DFT results

- CoPt₃ (P4/mmm): r²SCAN N(E) within ~0.2 eV of EF 0.854 states/eV per atom, average vF 4.742 10⁵ m/s, degree of spin polarisation around EF -39.88 %, highest spin magnetic moment among all atomic sites 2.225 Bohr magnetons; vs experiment: CoPt3 (L1_2 ordered, Pm-3m): ordered moment 1.64 μB (for Co, bulk, chemically ordered, polarized neutron scattering)
- LaZrPd₂, (110) film, ~7 Å thick, indexed on the ordered crystal's axes: BLYP (remark: doubtful) N(E) within ~0.2 eV of EF 0.879 states/eV per atom